DFT results

At the DFT (r2SCAN) level, LaMgPd₄Ga₂ (space group R-3m, no. 166) shows an interband part of Im ε(ω) at a photon energy of 0.5 eV of 105, an interband part of Im ε(ω) at a photon energy of 0.75 eV of 53, an interband part of Im ε(ω) at a photon energy of 1 eV of 42, an interband part of Im ε(ω) at a photon energy of 1.25 eV of 28, an interband part of Im ε(ω) at a photon energy of 1.5 eV of 15 and an interband part of Im ε(ω) at a photon energy of 2 eV of 8.8.

At the DFT (r2SCAN) level, hcp Zn (space group P63/mmc) shows an interband part of Im ε(ω) at a photon energy of 0.5 eV of 0.38, an interband part of Im ε(ω) at a photon energy of 0.75 eV of 3.1, an interband part of Im ε(ω) at a photon energy of 1 eV of 23, an interband part of Im ε(ω) at a photon energy of 1.25 eV of 13, an interband part of Im ε(ω) at a photon energy of 1.5 eV of 22 and an interband part of Im ε(ω) at a photon energy of 2 eV of 56.

At the DFT (r2SCAN) level, Ta₇Mo₅ (space group Cmmm, no. 65) shows an interband part of Im ε(ω) at a photon energy of 3 eV of 20 and an interband part of Im ε(ω) at a photon energy of 5 eV of 17.

According to DFT (r2SCAN), CaRuIrSi₂ (space group I-4m2, no. 119) has an interband part of Im ε(ω) at a photon energy of 3 eV of 10 and an interband part of Im ε(ω) at a photon energy of 5 eV of 7.0.

At the DFT (r2SCAN) level, Ti₂C (space group R-3m, no. 166) shows an interband part of Im ε(ω) at a photon energy of 3 eV of 11 and an interband part of Im ε(ω) at a photon energy of 5 eV of 11.

At the DFT (r2SCAN) level, La₂AuGa (space group Amm2, no. 38) shows an interband part of Im ε(ω) at a photon energy of 0.5 eV of 66, an interband part of Im ε(ω) at a photon energy of 0.75 eV of 54, an interband part of Im ε(ω) at a photon energy of 1 eV of 41, an interband part of Im ε(ω) at a photon energy of 1.25 eV of 25, an interband part of Im ε(ω) at a photon energy of 1.5 eV of 21 and an interband part of Im ε(ω) at a photon energy of 2 eV of 17.

According to DFT (r2SCAN), YAuGa (space group C2/m) has an interband part of Im ε(ω) at a photon energy of 0.5 eV of 24, an interband part of Im ε(ω) at a photon energy of 0.75 eV of 37, an interband part of Im ε(ω) at a photon energy of 1 eV of 37, an interband part of Im ε(ω) at a photon energy of 1.25 eV of 27, an interband part of Im ε(ω) at a photon energy of 1.5 eV of 24 and an interband part of Im ε(ω) at a photon energy of 2 eV of 15.

At the DFT (r2SCAN) level, antiperovskite Lu3AlC (space group Pm-3m) shows an interband part of Im ε(ω) at a photon energy of 3 eV of 26 and an interband part of Im ε(ω) at a photon energy of 5 eV of 6.0.

According to DFT (r2SCAN), YVGe₃ (space group P6₃/mmc, no. 194) has an interband part of Im ε(ω) at a photon energy of 0.5 eV of 19, an interband part of Im ε(ω) at a photon energy of 0.75 eV of 9.9, an interband part of Im ε(ω) at a photon energy of 1 eV of 16, an interband part of Im ε(ω) at a photon energy of 1.25 eV of 31, an interband part of Im ε(ω) at a photon energy of 1.5 eV of 24 and an interband part of Im ε(ω) at a photon energy of 2 eV of 30.

According to DFT (r2SCAN), Zr₂Ti₅Co₂Pd (space group P4/mbm, no. 127) has an interband part of Im ε(ω) at a photon energy of 3 eV of 20 and an interband part of Im ε(ω) at a photon energy of 5 eV of 8.8.

At the DFT (r2SCAN) level, Ba₆Au₅As (space group Immm, no. 71) shows an interband part of Im ε(ω) at a photon energy of 0.5 eV of 52, an interband part of Im ε(ω) at a photon energy of 0.75 eV of 24, an interband part of Im ε(ω) at a photon energy of 1 eV of 12, an interband part of Im ε(ω) at a photon energy of 1.25 eV of 9.5, an interband part of Im ε(ω) at a photon energy of 1.5 eV of 9.3 and an interband part of Im ε(ω) at a photon energy of 2 eV of 8.6.

At the DFT (r2SCAN) level, SrAu₂In (space group R-3m, no. 166) shows an interband part of Im ε(ω) at a photon energy of 0.5 eV of 37, an interband part of Im ε(ω) at a photon energy of 0.75 eV of 26, an interband part of Im ε(ω) at a photon energy of 1 eV of 11, an interband part of Im ε(ω) at a photon energy of 1.25 eV of 8.6, an interband part of Im ε(ω) at a photon energy of 1.5 eV of 9.6 and an interband part of Im ε(ω) at a photon energy of 2 eV of 6.1.

According to DFT (r2SCAN), La₂Ni₂Pt₅In (space group P4/mbm, no. 127) has an interband part of Im ε(ω) at a photon energy of 0.5 eV of 68, an interband part of Im ε(ω) at a photon energy of 0.75 eV of 49, an interband part of Im ε(ω) at a photon energy of 1 eV of 47, an interband part of Im ε(ω) at a photon energy of 1.25 eV of 35, an interband part of Im ε(ω) at a photon energy of 1.5 eV of 31 and an interband part of Im ε(ω) at a photon energy of 2 eV of 24.

At the DFT (r2SCAN) level, Mg₂Rh₂AgZn₅ (space group P4/mbm, no. 127) shows an interband part of Im ε(ω) at a photon energy of 0.5 eV of 90, an interband part of Im ε(ω) at a photon energy of 0.75 eV of 73, an interband part of Im ε(ω) at a photon energy of 1 eV of 55, an interband part of Im ε(ω) at a photon energy of 1.25 eV of 35, an interband part of Im ε(ω) at a photon energy of 1.5 eV of 23 and an interband part of Im ε(ω) at a photon energy of 2 eV of 14.

At the DFT (r2SCAN) level, CaMgAg₆ (space group Pmm2, no. 25) shows an interband part of Im ε(ω) at a photon energy of 0.5 eV of 113, an interband part of Im ε(ω) at a photon energy of 0.75 eV of 72, an interband part of Im ε(ω) at a photon energy of 1 eV of 45, an interband part of Im ε(ω) at a photon energy of 1.25 eV of 22, an interband part of Im ε(ω) at a photon energy of 1.5 eV of 12 and an interband part of Im ε(ω) at a photon energy of 2 eV of 5.6.

At the DFT (r2SCAN) level, La2MgNi3Ge4 (space group P-4m2) shows an interband part of Im ε(ω) at a photon energy of 3 eV of 13 and an interband part of Im ε(ω) at a photon energy of 5 eV of 9.8.

According to DFT (r2SCAN), La₃Pd₃Cu₂ (space group Cmcm, no. 63) has an interband part of Im ε(ω) at a photon energy of 3 eV of 13 and an interband part of Im ε(ω) at a photon energy of 5 eV of 6.7.

According to DFT (r2SCAN), Pd3AuGa2 (space group Ibam) has an interband part of Im ε(ω) at a photon energy of 3 eV of 12 and an interband part of Im ε(ω) at a photon energy of 5 eV of 6.5.

According to DFT (r2SCAN), Hf₄Ru₃Zn (space group Pmmm, no. 47) has an interband part of Im ε(ω) at a photon energy of 3 eV of 16 and an interband part of Im ε(ω) at a photon energy of 5 eV of 13.

According to r2SCAN+rVV10, Ba₂Pd₃AgSb₄ (space group P-4m2, no. 115) has an interband part of Im ε(ω) at a photon energy of 0.5 eV of 52, an interband part of Im ε(ω) at a photon energy of 0.75 eV of 39, an interband part of Im ε(ω) at a photon energy of 1 eV of 27, an interband part of Im ε(ω) at a photon energy of 1.25 eV of 18, an interband part of Im ε(ω) at a photon energy of 1.5 eV of 11 and an interband part of Im ε(ω) at a photon energy of 2 eV of 7.0.

At the DFT (r2SCAN) level, HfSn₂ (space group Fddd, no. 70) shows an interband part of Im ε(ω) at a photon energy of 3 eV of 21 and an interband part of Im ε(ω) at a photon energy of 5 eV of 13.

At the DFT (r2SCAN) level, CuAu3 (space group Pm-3m) shows an interband part of Im ε(ω) at a photon energy of 3 eV of 9.2 and an interband part of Im ε(ω) at a photon energy of 5 eV of 4.8.

At the DFT (r2SCAN) level, YRh2Ge (space group I4/mmm) shows an interband part of Im ε(ω) at a photon energy of 0.5 eV of 18, an interband part of Im ε(ω) at a photon energy of 0.75 eV of 15, an interband part of Im ε(ω) at a photon energy of 1 eV of 15, an interband part of Im ε(ω) at a photon energy of 1.25 eV of 18, an interband part of Im ε(ω) at a photon energy of 1.5 eV of 19 and an interband part of Im ε(ω) at a photon energy of 2 eV of 21.

At the DFT (r2SCAN) level, Sc2CoGa (space group Fm-3m) shows an interband part of Im ε(ω) at a photon energy of 0.5 eV of 50, an interband part of Im ε(ω) at a photon energy of 0.75 eV of 29, an interband part of Im ε(ω) at a photon energy of 1 eV of 34, an interband part of Im ε(ω) at a photon energy of 1.25 eV of 20, an interband part of Im ε(ω) at a photon energy of 1.5 eV of 15 and an interband part of Im ε(ω) at a photon energy of 2 eV of 21.

At the DFT (r2SCAN) level, TiRh₂ (space group Pnma, no. 62) shows an interband part of Im ε(ω) at a photon energy of 3 eV of 33 and an interband part of Im ε(ω) at a photon energy of 5 eV of 10.

At the DFT (r2SCAN) level, Mg₂Ni₄Ga₃ (space group Cmce, no. 64) shows an interband part of Im ε(ω) at a photon energy of 0.5 eV of 117, an interband part of Im ε(ω) at a photon energy of 0.75 eV of 67, an interband part of Im ε(ω) at a photon energy of 1 eV of 43, an interband part of Im ε(ω) at a photon energy of 1.25 eV of 27, an interband part of Im ε(ω) at a photon energy of 1.5 eV of 20 and an interband part of Im ε(ω) at a photon energy of 2 eV of 13.

According to DFT (r2SCAN), La₂PtSn₄ (space group Amm2, no. 38) has an interband part of Im ε(ω) at a photon energy of 0.5 eV of 41, an interband part of Im ε(ω) at a photon energy of 0.75 eV of 24, an interband part of Im ε(ω) at a photon energy of 1 eV of 21, an interband part of Im ε(ω) at a photon energy of 1.25 eV of 19, an interband part of Im ε(ω) at a photon energy of 1.5 eV of 22 and an interband part of Im ε(ω) at a photon energy of 2 eV of 22.

According to DFT (r2SCAN), CaSc₄Zn₅ (space group P4/mmm, no. 123) has an interband part of Im ε(ω) at a photon energy of 3 eV of 11 and an interband part of Im ε(ω) at a photon energy of 5 eV of 6.2.

At the DFT (r2SCAN) level, Mg₃Ir₂Al (space group Fd-3m, no. 227) shows an interband part of Im ε(ω) at a photon energy of 0.5 eV of 49, an interband part of Im ε(ω) at a photon energy of 0.75 eV of 34, an interband part of Im ε(ω) at a photon energy of 1 eV of 29, an interband part of Im ε(ω) at a photon energy of 1.25 eV of 26, an interband part of Im ε(ω) at a photon energy of 1.5 eV of 28 and an interband part of Im ε(ω) at a photon energy of 2 eV of 20.

According to DFT (r2SCAN), TaFe₄Ir (space group F-43m, no. 216) has an interband part of Im ε(ω) at a photon energy of 0.5 eV of 87, an interband part of Im ε(ω) at a photon energy of 0.75 eV of 75, an interband part of Im ε(ω) at a photon energy of 1 eV of 40, an interband part of Im ε(ω) at a photon energy of 1.25 eV of 28, an interband part of Im ε(ω) at a photon energy of 1.5 eV of 32 and an interband part of Im ε(ω) at a photon energy of 2 eV of 31.

According to DFT (r2SCAN), MgRu₃Si₂ (space group P4/mmm, no. 123) has an interband part of Im ε(ω) at a photon energy of 3 eV of 14 and an interband part of Im ε(ω) at a photon energy of 5 eV of 5.6.

According to DFT (r2SCAN), Ca₂Pd₃As₃ (space group Immm, no. 71) has an interband part of Im ε(ω) at a photon energy of 0.5 eV of 34, an interband part of Im ε(ω) at a photon energy of 0.75 eV of 36, an interband part of Im ε(ω) at a photon energy of 1 eV of 22, an interband part of Im ε(ω) at a photon energy of 1.25 eV of 17, an interband part of Im ε(ω) at a photon energy of 1.5 eV of 15 and an interband part of Im ε(ω) at a photon energy of 2 eV of 12.